Simulation summary

Within r2SCAN, the (11-20) surface of Nb4InB2P [P-6m2] (6.5 Å film) is found to have a density of states within about 0.2 eV of the Fermi level of 0.439 states/eV per atom.
Within HSE06, monoclinic FrK₂AgAu₂Bi₂ [C2/m] is found to have an elastic Debye temperature of 114.4 K.